hydroxylated monoclinic HfO2(001), with 7.6 bridging OH per nm², Cl atom (in Cl4Ta; bonded to Ta, and to Hf of the surface) of the adsorbed product of the step O-H* + TaCl5 → O-TaCl4* + HCl, coverage 0.95 per nm² by r2SCAN ΔSCF on r2SCAN+rVV10 geometries (remark: not checked against measurements; the product may have lower forms) => core-level Cl 2p3/2 binding-energy shift relative to Cl bonded to Ta in gaseous TaCl5, a mean over 5 such atoms -2.08 eV, ΔE_IS(Cl 2p3/2) relative to Cl bonded to Ta in gaseous TaCl5, averaged over 5 such Cl atoms -1.04 eV, final-state part of the Cl 2p3/2 XPS binding-energy shift relative to Cl bonded to Ta in isolated TaCl5, mean over 5 such atoms -1.04 eV